{"formula": "BiGa7Ti8F48", "sg": "P-1", "xc": "r2SCAN+U", "heat of formation [eV per atom]": -3.27}
{"formula": "Au2 Hg1 Th2", "sg": "P4/mbm, no. 127", "xc": "r²SCAN", "heat of formation [eV per atom]": -0.64}